DFT results

At the LDA level, the TaOsSb(110) surface (space group F-43m) (13.1 Å film) (remark: doubtful: it includes the strain energy of another functional's geometry) shows a surface energy per unit area of 2.29 J m⁻².